- gaseous PtH(CH2CHCH2)2(OH): ωB97X-D3(BJ) dipole moment μ 2.83 D
- gaseous Ir((CH3)3CNH)Cl2: ωB97X-D3(BJ) dipole moment μ 5.49 D
- gaseous MoH(Si(OSiH3)3)Cp2: ωB97X-D3(BJ) dipole moment μ 4.59 D
- gaseous Co(tBu-dad)2, name: bis(1,4-di-tert-butyl-1,4-diazabutadiene)cobalt: ωB97M-V without VV10//ωB97X-D3(BJ) (remark: spin-contaminated) μ 0.00 D